* Ga2Al2BAs5 [R3m], biaxial ε∥ = +1%, (10-10) plane: r2SCAN volume per atom 21.4 Å^3/atom
* HfWSi [Fmmm]: r2SCAN+SOC volume per atom 16.0 Å^3/atom